Computed values

compound, space group, theory, result
Rb2Rh3Se4, #69, r2SCAN+rVV10, energy above hull 27 meV/atom; cohesive energy 4.05 eV/atom; density 5.83 g/cm³
SrPdSb, #187, r2SCAN+rVV10, states at the Fermi level 0.49 per eV per atom
TiTa2S4, #12, r2SCAN, quadrupole coupling size (Ta) 436 MHz; highest NQR line (Ta) 91.1 MHz
NaMg2TiF8, #65, r2SCAN+U, net magnetic moment 0.08 μB/atom
BiGaSe, #156, r2SCAN+rVV10, wavelength (dip in reflectance) 660 nm; reflectance (dip in reflectance) 20 %
C14H12FeN2O6, #15, r2SCAN+rVV10, volume 9.4 Å³/atom
Zr3Ga2, P4/mbm, r2SCAN, mean Bader basin volume (Zr) 18.1 Å³; mean Bader basin volume (Ga) 22.9 Å³
KCrV2O7, #13, r2SCAN+U, energy above hull 2 meV/atom; density 3.84 g/cm³